DFT results

Calculations on H_{i}-Be_{Al} in 2H-AlN (lowest formation energy configuration for each q) with DFT-HSE06 (remark: the pair may not be bound; not checked against measurements) yield a relaxation volume in charge state -2 with the Fermi level at the valence band maximum of 0.7 Å^3, a relaxation volume in charge state -2 with the Fermi level at the conduction band minimum of -13.3 Å^3, a biaxial strain coefficient of the formation energy ((001) plane, tensile strain positive) in charge state -2, Fermi energy at the valence-band maximum of -174 meV/%, a lowest slope of formation energy vs. tensile strain among defect orientations, uniaxial stress along [100], charge -2, Fermi level at the valence band maximum of -64 meV/% and an upper limit over orientations of the formation energy vs. tensile strain slope, uniaxial stress along [100], charge -2, Fermi energy at the valence band edge of -60 meV/%.
With DFT-r2SCAN, we obtain for He trapped at a vacancy of Ti in TiAl [P4/mmm] (He next to 4 Ti and 8 Al) (remark: run without spin, though r2SCAN would give the crystal moments; rough, from a coarse k-mesh) a V_rel of -0.2 Å^3.
With DFT-HSE06, we obtain for Ni on Ga's site in zinc-blende GaP [F-43m] (in its lowest form at each charge) (remark: not checked against measurements) a relaxation volume in charge state -2 with the Fermi level at the valence band maximum of -5.5 Å^3, a relaxation volume in charge state -2 with the Fermi level at the conduction band minimum of 0.9 Å^3, a biaxial strain coefficient of the formation energy ((001) plane, tensile strain positive) in charge state -2, Fermi energy at the valence-band maximum of 34 meV/%, a lowest slope of formation energy vs. tensile strain among defect orientations, uniaxial stress along [110], charge -2, Fermi level at the valence band maximum of 6 meV/% and an upper limit over orientations of the formation energy vs. tensile strain slope, uniaxial stress along [110], charge -2, Fermi energy at the valence band edge of 28 meV/%.
With DD-r²SCAN, we obtain for Ta_{Zr}-Ga_{Zr} in m-ZrO2 (lowest formation energy configuration for each q) (remark: not checked against measurements) a relaxation volume in charge state -1 with the Fermi level at the valence band maximum of -2.9 Å^3 and a relaxation volume in charge state -1 with the Fermi level at the conduction band minimum of -3.2 Å^3.
Calculations on Ge_{Ga}-Be_{Ga} in monoclinic Ga2O3 (lowest formation energy configuration for each q) with DD-r²SCAN (remark: not checked against measurements) yield a relaxation volume of the defect with charge 0 of -8.5 Å^3, a rate of change of formation energy with (001) in-plane biaxial tensile strain at charge 0 of 128 meV/% and a strain coefficient of the formation energy for uniaxial stress along [100], tension positive, charge state q = 0 of 10 meV/%.
Calculations on Si_{i}-Bi_{Si} in diamond cubic Si (lowest formation energy configuration for each q) with DFT-r2SCAN yield a relaxation volume in charge state -1 with the Fermi level at the valence band maximum of 25.1 Å^3, a relaxation volume in charge state -1 with the Fermi level at the conduction band minimum of 27.9 Å^3, a biaxial strain coefficient of the defect formation energy ((001) plane, tensile positive), lowest value over all orientations, charge state -1, Fermi energy at the valence-band edge of -329 meV/%, a (dE_f/dε_∥)_max over orientations, (001) biaxial strain, tension positive, q = -1, EF = E_VBM of 82 meV/%, a lowest slope of formation energy vs. tensile strain among defect orientations, uniaxial stress along [110], charge -1, Fermi level at the valence band maximum of -189 meV/% and an upper limit over orientations of the formation energy vs. tensile strain slope, uniaxial stress along [110], charge -1, Fermi energy at the valence band edge of 41 meV/%.
With DD-r²SCAN, we obtain for P_{Si}-C_{Si} in 4H-SiC (lowest formation energy configuration for each q) (remark: not checked against measurements) a relaxation volume in charge state -1 with the Fermi level at the valence band maximum of -6.7 Å^3, a relaxation volume in charge state -1 with the Fermi level at the conduction band minimum of -7.2 Å^3, a biaxial strain coefficient of the formation energy ((001) plane, tensile strain positive) in charge state -1, Fermi energy at the valence-band maximum of 137 meV/%, a lowest slope of formation energy vs. tensile strain among defect orientations, uniaxial stress along [100], charge -1, Fermi level at the valence band maximum of -20 meV/% and an upper limit over orientations of the formation energy vs. tensile strain slope, uniaxial stress along [100], charge -1, Fermi energy at the valence band edge of 176 meV/%.
With DFT-PBEsol, we obtain for C on O's site next to a vacancy of O in theta-Al2O3 [C2/m] (in the lowest form on its migration path) (remark: depends on the cell's size; not checked against measurements) a relaxation volume of the defect with charge 0 of 3.9 Å^3.
Calculations on V_{O}-S_{O} in A-La2O3 (lowest-energy structure on the migration pathway) with DFT-r2SCAN (remark: not checked against measurements) yield a relaxation volume in charge state +2 with the Fermi level at the valence band maximum of 22.3 Å^3 and a relaxation volume in charge state +2 with the Fermi level at the conduction band minimum of 22.9 Å^3.
With DFT-r2SCAN, we obtain for the Ag_{i} defect in fluorite CaF2 (lowest-energy structure on the migration pathway) (remark: not checked against measurements) a relaxation volume of the defect with charge 0 of 24.6 Å^3.
Calculations on He bound to the Al vacancy in TiAl3 [I4/mmm, No. 139] (symmetry-distinct Al site of lowest energy, 4 He–Ti and 8 He–Al contacts) with DFT-r2SCAN (remark: rough, from a coarse k-mesh) yield a V_rel of 0.5 Å^3.
Calculations on interstitial Cr in wurtzite BeO [P63mc] (in the lowest form on its migration path) with DFT-HSE06 (remark: a rival form or path lies close; not checked against measurements) yield a relaxation volume in charge state +3 with the Fermi level at the valence band maximum of 18.9 Å^3 and a relaxation volume in charge state +3 with the Fermi level at the conduction band minimum of 42.9 Å^3.